DFT results

| Crystal | Symmetry | Functional | Remark | Result |
|---|---|---|---|---|
| Cu6Se3S | R3 | MACE-MPA-0 (machine-learned potential) | - | Voigt–Reuss–Hill shear modulus 20.28 GPa; E_VRH 54.17 GPa; maximum zone-centre phonon frequency ω_max of the modelled cell 240.9 cm-1; ΔE_mix vs. R32 Cu3S2 and R32 Cu3Se2 3.148 meV/atom; VRH Poisson's ratio 0.335; longitudinal wave velocity of the polycrystalline aggregate 3.593 km/s |
| Ga3CuAs2Se2 | P-4m2 | MS2 | doubtful: it includes the strain energy of another functional's geometry | formation energy -0.38 eV/atom |